Computed values

the reaction Al(CH3)2Cl2* → Al(CH3)2Cl* + Cl* on Al-terminated Al3Ti(110) was studied in harmonic transition-state theory on r²SCAN+rVV10//rev-vdW-DF2 (remark: the same calculation in rev-vdW-DF2 missed its lab check on barriers; the saddle is mainly another motion than the bond's breaking), where its log10 of the forward rate constant in s⁻¹ (200 °C) equals 7.1, its log10 of the forward rate constant in s⁻¹ (300 °C) equals 8.1 and its log10 of the forward rate constant in s⁻¹ (400 °C) equals 8.7. *CH3CH(CH3)NC(CH3)NC(CH3)CH3 + *O → *CH3CH(CH3)NC(CH3)NC(CH2)CH3 + *OH on Cu(111) was studied in harmonic transition-state theory on RPBE//rev-vdW-DF2, where its log10 of the forward rate constant in s⁻¹ (200 °C, per site at unit coverages) equals 13.0, its log10 of the forward rate constant in s⁻¹ (300 °C, per site at unit coverages) equals 13.1, its log10 of the forward rate constant in s⁻¹ (400 °C, per site at unit coverages) equals 13.1 and its log10 of the backward rate constant in s⁻¹ (300 °C, per site at unit coverages) equals 6.5. Within harmonic transition-state theory on rev-vdW-DF2, *Mo(CH3)Cl4 + *H → *MoCl4 + *CH4 on Mo(321) (remark: this method missed its lab check on barriers; the barrier may be far too high, as the path may not begin at the reactant's lowest pose) is found to have a log10 of the forward rate constant in s⁻¹ (200 °C, per site at unit coverages) of -1.8, a log10 of the forward rate constant in s⁻¹ (300 °C, per site at unit coverages) of 0.7, a log10 of the forward rate constant in s⁻¹ (400 °C, per site at unit coverages) of 2.4 and a log10 of the backward rate constant in s⁻¹ (300 °C, per site at unit coverages) of -2.5. *CH2CCH + *O → *CH2CC + *OH on Ir(211) was studied in harmonic transition-state theory on optB88-vdW//rev-vdW-DF2 (remark: the same calculation in rev-vdW-DF2 missed its lab check on barriers), where its log10 of the forward rate constant in s⁻¹ (200 °C, per site at unit coverages) equals -4.6, its log10 of the forward rate constant in s⁻¹ (300 °C, per site at unit coverages) equals -1.5, its log10 of the forward rate constant in s⁻¹ (400 °C, per site at unit coverages) equals 0.7 and its log10 of the backward rate constant in s⁻¹ (300 °C, per site at unit coverages) equals -2.7. Within harmonic transition-state theory on rev-vdW-DF2, the reaction AlH2I* → AlH2* + I* on Al-terminated γ-TiAl(110) (remark: this method missed its lab check on barriers; a bond is so stretched that an adsorbate may be little more than its pieces) is found to have a log10 of the forward rate constant in s⁻¹ (200 °C) of 8.6, a log10 of the forward rate constant in s⁻¹ (300 °C) of 9.4 and a log10 of the forward rate constant in s⁻¹ (400 °C) of 9.9. the elementary step CH3C(CH)(CH3)N* → CH3C(CH)CH3* + N* on Si-terminated MoSi2(10-11) (hexagonal phase) was studied in harmonic transition-state theory on r²SCAN+rVV10//rev-vdW-DF2 (remark: the same calculation in rev-vdW-DF2 missed its lab check on barriers), where its log10 of the forward rate constant in s⁻¹ (200 °C) equals 3.4, its log10 of the forward rate constant in s⁻¹ (300 °C) equals 5.2, its log10 of the forward rate constant in s⁻¹ (400 °C) equals 6.5 and its log10 of the backward rate constant in s⁻¹ (300 °C, per site at unit coverages) equals 8.5. the dissociation of adsorbed SiH into adsorbed H and Si on the Co/Si-terminated CoSi(100) surface was studied in harmonic transition-state theory on rev-vdW-DF2 (remark: this method missed its lab check on barriers), where its log10 of the forward rate constant in s⁻¹ (200 °C) equals 12.9, its log10 of the forward rate constant in s⁻¹ (300 °C) equals 12.9, its log10 of the forward rate constant in s⁻¹ (400 °C) equals 13.0 and its log10 of the backward rate constant in s⁻¹ (300 °C, per site at unit coverages) equals 12.9. Within harmonic transition-state theory on RPBE//rev-vdW-DF2, the surface reaction SiF_ads + H_ads → HF_ads + Si_ads on Ru(0001) is found to have a log10 of the forward rate constant in s⁻¹ (200 °C, per site at unit coverages) of -11.6, a log10 of the forward rate constant in s⁻¹ (300 °C, per site at unit coverages) of -7.2, a log10 of the forward rate constant in s⁻¹ (400 °C, per site at unit coverages) of -4.1 and a log10 of the backward rate constant in s⁻¹ (300 °C, per site at unit coverages) of 9.8. the elementary step SiH2CH3* + * → CH3* + SiH2* on Si-terminated CoSi2(111) was studied in harmonic transition-state theory on optB88-vdW//rev-vdW-DF2 (remark: the same calculation in rev-vdW-DF2 missed its lab check on barriers), where its log10 of the forward rate constant in s⁻¹ (200 °C) equals 3.9, its log10 of the forward rate constant in s⁻¹ (300 °C) equals 5.3, its log10 of the forward rate constant in s⁻¹ (400 °C) equals 6.3 and its log10 of the backward rate constant in s⁻¹ (300 °C, per site at unit coverages) equals 5.5. Within harmonic transition-state theory on rev-vdW-DF2, the reaction RhCl(CO)2* → RhCl(CO)* + CO* on Rh(111) (remark: this method missed its lab check on barriers) is found to have a log10 of the forward rate constant in s⁻¹ (200 °C) of 10.1, a log10 of the forward rate constant in s⁻¹ (300 °C) of 10.6, a log10 of the forward rate constant in s⁻¹ (400 °C) of 11.0, a log10 of the backward rate constant in s⁻¹ (300 °C, per site at unit coverages) of 7.2 and a log10 of the reaction probability per collision from the gas (300 °C) of 0.0. the reaction Al(CH3)F* → Al(CH3)* + F* on Al/Co-terminated CoAl(110) was studied in harmonic transition-state theory on rev-vdW-DF2 (remark: this method missed its lab check on barriers), where its log10 of the forward rate constant in s⁻¹ (200 °C) equals 6.5, its log10 of the forward rate constant in s⁻¹ (300 °C) equals 7.7, its log10 of the forward rate constant in s⁻¹ (400 °C) equals 8.4 and its log10 of the backward rate constant in s⁻¹ (300 °C, per site at unit coverages) equals 12.1. Within harmonic transition-state theory on optB88-vdW//rev-vdW-DF2, the elementary step RuCl(CO)3* + * → RuCl(CO)2* + CO* on Al-terminated RuAl(100) (remark: the same calculation in rev-vdW-DF2 missed its lab check on barriers; the saddle has no imaginary mode on a rigid slab) is found to have a log10 of the forward rate constant in s⁻¹ (200 °C) of 7.2, a log10 of the forward rate constant in s⁻¹ (300 °C) of 8.2, a log10 of the forward rate constant in s⁻¹ (400 °C) of 8.9 and a log10 of the backward rate constant in s⁻¹ (300 °C, per site at unit coverages) of 5.4. Within harmonic transition-state theory on rev-vdW-DF2, dissociation of adsorbed Nb(CH3)3Cl2 into Nb(CH3)3Cl* and Cl* on Si-terminated NbSi2(10-12) (remark: this method missed its lab check on barriers; the barrier may be too low, as DFT didn't follow the whole path) is found to have a log10 of the forward rate constant in s⁻¹ (200 °C) of 10.9, a log10 of the forward rate constant in s⁻¹ (300 °C) of 11.4, a log10 of the forward rate constant in s⁻¹ (400 °C) of 11.7, a log10 of the backward rate constant in s⁻¹ (300 °C, per site at unit coverages) of 4.6 and a log10 of the reaction probability per collision from the gas (300 °C) of 0.0. SiCl3CH3* → CH3* + SiCl3* on Si-terminated IrSi(011) (b < a < c) was studied in harmonic transition-state theory on rev-vdW-DF2 (remark: this method missed its lab check on barriers; only an estimate, as no saddle converged), where its log10 of the forward rate constant in s⁻¹ (200 °C) equals 0.2, its log10 of the forward rate constant in s⁻¹ (300 °C) equals 2.3, its log10 of the forward rate constant in s⁻¹ (400 °C) equals 3.8, its log10 of the backward rate constant in s⁻¹ (300 °C, per site at unit coverages) equals -8.9 and its log10 of the reaction probability per collision from the gas (300 °C) equals -9.9. the fragmentation SiCl2CH3(a) → CH3(a) + SiCl2(a) on (210)-oriented TiSi with silicon termination (axis convention b < c < a) was studied in harmonic transition-state theory on RPBE//rev-vdW-DF2, where its log10 of the forward rate constant in s⁻¹ (200 °C) equals -0.7, its log10 of the forward rate constant in s⁻¹ (300 °C) equals 1.7, its log10 of the forward rate constant in s⁻¹ (400 °C) equals 3.4 and its log10 of the backward rate constant in s⁻¹ (300 °C, per site at unit coverages) equals 10.1. Within harmonic transition-state theory on optB88-vdW//rev-vdW-DF2, dissociation of adsorbed SiH3CH3 into SiH2CH3* and H* on Si-terminated Mo3Si(110) (remark: the same calculation in rev-vdW-DF2 missed its lab check on barriers) is found to have a log10 of the forward rate constant in s⁻¹ (200 °C) of 9.3, a log10 of the forward rate constant in s⁻¹ (300 °C) of 10.0, a log10 of the forward rate constant in s⁻¹ (400 °C) of 10.4, a log10 of the backward rate constant in s⁻¹ (300 °C, per site at unit coverages) of 10.9 and a log10 of the reaction probability per collision from the gas (300 °C) of 0.0. Within harmonic transition-state theory on rev-vdW-DF2, the formation of SiOC(CH3)(CHC(CH3)(O))* and I* from SiIOC(CH3)(CHC(CH3)(O))* on the PtSi(011) surface terminated by Si atoms (axes chosen so that b < a < c) (remark: this method missed its lab check on barriers) is found to have a log10 of the forward rate constant in s⁻¹ (200 °C) of 9.5, a log10 of the forward rate constant in s⁻¹ (300 °C) of 10.0, a log10 of the forward rate constant in s⁻¹ (400 °C) of 10.4 and a log10 of the backward rate constant in s⁻¹ (300 °C, per site at unit coverages) of 9.3. Within harmonic transition-state theory on r²SCAN+rVV10//rev-vdW-DF2, dissociation of adsorbed SiF3N(CH3)2 into SiF2N(CH3)2* and F* on Si-terminated NiSi2(111) (remark: the same calculation in rev-vdW-DF2 missed its lab check on barriers; DFT didn't follow the whole path) is found to have a log10 of the forward rate constant in s⁻¹ (200 °C) of 5.4, a log10 of the forward rate constant in s⁻¹ (300 °C) of 6.3, a log10 of the forward rate constant in s⁻¹ (400 °C) of 7.0, a log10 of the backward rate constant in s⁻¹ (300 °C, per site at unit coverages) of 2.9 and a log10 of the reaction probability per collision from the gas (300 °C) of -6.2. the reaction AlH* → Al* + H* on Al-terminated θ-CuAl2(001) was studied in harmonic transition-state theory on r²SCAN+rVV10//rev-vdW-DF2 (remark: the same calculation in rev-vdW-DF2 missed its lab check on barriers), where its log10 of the forward rate constant in s⁻¹ (200 °C) equals 7.8, its log10 of the forward rate constant in s⁻¹ (300 °C) equals 8.8, its log10 of the forward rate constant in s⁻¹ (400 °C) equals 9.5 and its log10 of the backward rate constant in s⁻¹ (300 °C, per site at unit coverages) equals 9.3. Within harmonic transition-state theory on RPBE//rev-vdW-DF2, the surface reaction AlF2I_ads → AlF2_ads + I_ads on IrAl(110), Al/Ir termination (remark: a pose with a barely broken bond is lower; DFT didn't follow the whole path) is found to have a log10 of the forward rate constant in s⁻¹ (200 °C) of 12.0, a log10 of the forward rate constant in s⁻¹ (300 °C) of 12.1 and a log10 of the forward rate constant in s⁻¹ (400 °C) of 12.1. Within harmonic transition-state theory on rev-vdW-DF2, dissociation of adsorbed RhCl3 into adsorbed RhCl2 and an adsorbed Cl atom on Si-terminated MnP-type RhSi(011) (axes b < a < c) (remark: this method missed its lab check on barriers; the barrier may be too low, as DFT didn't follow the whole path; it probably has a faster way to split) is found to have a log10 of the forward rate constant in s⁻¹ (200 °C) of 8.8, a log10 of the forward rate constant in s⁻¹ (300 °C) of 9.6, a log10 of the forward rate constant in s⁻¹ (400 °C) of 10.1, a log10 of the backward rate constant in s⁻¹ (300 °C, per site at unit coverages) of 1.9 and a log10 of the reaction probability per collision from the gas (300 °C) of 0.0. Within harmonic transition-state theory on optB88-vdW//rev-vdW-DF2, scission of surface-bound Ti(HF)NF3 into surface-bound TiNF3 and HF on the N/Ti termination of TiN(100) (remark: the same calculation in rev-vdW-DF2 missed its lab check on barriers; freeing the products takes more than this barrier; a reactant or product has no intact minimum) is found to have a log10 of the forward rate constant in s⁻¹ (200 °C) of 8.8, a log10 of the forward rate constant in s⁻¹ (300 °C) of 9.6 and a log10 of the forward rate constant in s⁻¹ (400 °C) of 10.1. Within harmonic transition-state theory on rev-vdW-DF2, the reaction CCHCC* → CHC* + C2* on Co(0001) (remark: this method missed its lab check on barriers) is found to have a log10 of the forward rate constant in s⁻¹ (200 °C) of 1.1, a log10 of the forward rate constant in s⁻¹ (300 °C) of 3.3, a log10 of the forward rate constant in s⁻¹ (400 °C) of 4.8 and a log10 of the backward rate constant in s⁻¹ (300 °C, per site at unit coverages) of 4.6. dissociation of adsorbed AlFI into AlF* and I* on Al-terminated Al3Ta(110) was studied in harmonic transition-state theory on RPBE//rev-vdW-DF2 (remark: the saddle has no imaginary mode on a rigid slab), where its log10 of the forward rate constant in s⁻¹ (200 °C) equals 7.7, its log10 of the forward rate constant in s⁻¹ (300 °C) equals 8.7, its log10 of the forward rate constant in s⁻¹ (400 °C) equals 9.4 and its log10 of the backward rate constant in s⁻¹ (300 °C, per site at unit coverages) equals 10.0.